compound  symmetry  system  functional  Fermi contact hyperfine coupling a_iso of ¹⁷O [MHz]  ¹⁷O dipolar hyperfine coupling T (A∥ = a_iso + 2T) [MHz]  CQ(¹⁷O) [MHz]  spin-up minus spin-down electron count in the atom's Voronoi cell [electrons]
α-quartz silica  P3₂21  point defect Pt(Si), charge 0, spin 1, about C2 symmetry, nucleus: O with 2 Si at 1.61 to 1.62 Å, 4.22 Å from the atom with the most spin, mean of 2 alike  DD-PBE0 on HSE06 geometries  -0.57  -1.32  -4.94  0.013